{"compound": "AgF6Ir", "space_group": "P42/mcm", "method": "DFT-PBE", "volume [Å³/atom]": 15.2}
{"compound": "Li2P2Zr", "space_group": "P-3m1", "method": "DFT-HSE06", "calculated band gap [eV]": 0.08}
{"compound": "LaLiS2", "space_group": "P3m1", "method": "r²SCAN+rVV10", "calculated band gap [eV]": 3.25}
{"compound": "RbSe2Y", "space_group": "R-3m", "method": "r²SCAN+rVV10", "net magnetic moment [μB/atom]": 0.00}
{"compound": "Sr2FeHfO6", "space_group": "I-4c2", "method": "r²SCAN+U", "volume [Å³/atom]": 12.6}
{"compound": "AuCs3Ge2Pb2", "space_group": "Pmmn", "method": "r²SCAN+rVV10", "bulk modulus [GPa]": 17}
{"compound": "CeNiBC", "space_group": "P4/nmm", "method": "the free ion's multiplets", "free f ion's effective moment at 300 K [μB]": 2.6}
{"compound": "HSb2Ti6", "space_group": "P-4m2", "method": "DFT-PBEsol", "net magnetic moment [μB/atom]": 0.00}
{"compound": "H2NiO4Ru", "space_group": "Fdd2", "method": "a study of an altermagnet's splitting in HSE06 (with r²SCAN+U's k-mesh correction)", "remark": "from a coarse k-mesh", "mean altermagnetic splitting in HSE06 [eV]": 0.054}
{"compound": "CdO8Se2Sr", "space_group": "P321", "method": "DFT-r2SCAN", "net magnetic moment [μB/atom]": 0.00}
{"compound": "L12 triiron aluminide", "space_group": "Pm-3m", "system": "transition: Curie", "method": "PBE force theorem, Monte Carlo", "Curie temperature by the force theorem [K]": 1314, "experiment": "Fe3Al (DO3, Fm-3m): Curie temperature 750 K (ordered, approximate)"}
{"compound": "Al2BaSe4", "space_group": "Cccm", "method": "HSEsol", "calculated least direct gap [eV]": 4.09, "density [g/cm³]": 4.28, "energy above competing phases [meV/atom]": -67, "experiment": "Al2BaSe4 (P4/nnc): density 4.18 g/cm³ (directly measured density)"}
{"compound": "CsLi2P", "space_group": "Pmmn", "method": "LAK", "calculated excess of the least direct gap over the band gap in LAK [eV]": 0.00}
{"compound": "nickel orthovanadate (Ni3V2O8)", "space_group": "P21/c", "method": "DFT-r2SCAN", "density [g/cm³]": 4.67, "energy above competing phases [meV/atom]": 60, "cohesive energy [eV/atom]": 5.45, "experiment": "Ni3V2O8 (Cmce): density 4.86 g/cm³ (powder, X-ray density, X-ray and neutron diffraction)"}
{"compound": "aurous chloride (AuCl)", "space_group": "I41/amd", "method": "rev-vdW-DF2", "net magnetic moment [μB/atom]": 0.00}
{"compound": "PtSi4Zr4", "space_group": "C2/m", "method": "the RPA on formation and cohesion (on PBEsol's orbitals)", "remark": "from hcp Zr", "formation energy by the RPA [eV per atom]": -1.02}
{"compound": "HfCo5", "space_group": "F-43m", "system": "double counting: fixed, kelvin: 600", "method": "PBEsol+DMFT at 600 K with a fixed double counting", "magnetic ions' share of the states at the poorer edge of the gap by DMFT, taken as 0 if there is no gap or a wide band sets it [%]": 0.0}
{"compound": "Na5Ni3O8", "space_group": "C2/m", "method": "DFT-r2SCAN", "calculated least direct gap [eV]": 0.55}
{"compound": "Br7GaLa6", "space_group": "Fm-3m", "method": "r²SCAN+U", "net magnetic moment [μB/atom]": 0.00}
{"compound": "YCoIr2B2", "space_group": "Cmmm", "system": "no spin", "method": "DFT-r2SCAN", "volume [Å³/atom]": 12.4}
{"compound": "CoFe2Ir", "space_group": "P4/mmm", "method": "r²SCAN+rVV10", "formation energy [eV/atom]": -0.18}
{"compound": "KMn2O5Sr", "space_group": "Pmc21", "method": "DFT-r2SCAN", "calculated band gap [eV]": 0.60}
{"compound": "Ba3Zn2AlSi3", "space_group": "P-62m", "method": "DFT-r2SCAN", "volume [Å³/atom]": 27.2}
{"compound": "Al4CePt4", "space_group": "P63/mmc", "method": "DFT-r2SCAN", "calculated band gap [eV]": 0.00}
{"compound": "CsTaWO6", "space_group": "Imma", "method": "DFT-PBE", "density [g/cm³]": 6.84, "energy above competing phases [meV/atom]": -61, "cohesive energy [eV/atom]": 6.51}
{"compound": "NbNi2", "space_group": "I4/mmm", "method": "DFT-r2SCAN", "net magnetic moment [μB/atom]": 0.00}
{"compound": "CrNiO6Sb", "space_group": "C2/m", "method": "DFT-r2SCAN", "density [g/cm³]": 5.95, "cohesive energy [eV/atom]": 4.67, "states at Fermi level [per eV per atom]": 0.044}
{"compound": "CsNiSb3", "space_group": "P63/mmc", "method": "r²SCAN+rVV10", "density [g/cm³]": 5.74, "energy above competing phases [meV/atom]": 187, "cohesive energy [eV/atom]": 3.01, "states at Fermi level [per eV per atom]": 0.88}
{"compound": "Te2Zr3", "space_group": "I4/mmm", "method": "r²SCAN+D4", "density [g/cm³]": 6.75, "energy above competing phases [meV/atom]": 37, "states at Fermi level [per eV per atom]": 0.37}
{"compound": "Se4SiZn2", "space_group": "I-42m", "method": "r²SCANh", "formation energy [eV/atom]": -0.74}
{"compound": "Be5Ni", "space_group": "F-43m", "method": "DFT-PBE", "bulk modulus [GPa]": 144}
{"compound": "FeILu", "space_group": "P-3m1", "system": "double counting: following, kelvin: 600", "method": "PBEsol+DMFT at 600 K, paramagnetic", "paramagnet's gap by DMFT [eV]": 0.0, "mass enhancement by DMFT": 1.8, "electronic heat capacity coefficient γ by DMFT, per formula unit [mJ/(mol K²)]": 12.4, "paramagnet's largest lasting local moment along one axis by DMFT [μB]": 0.6, "largest instantaneous local moment along one axis by DMFT [μB]": 1.86}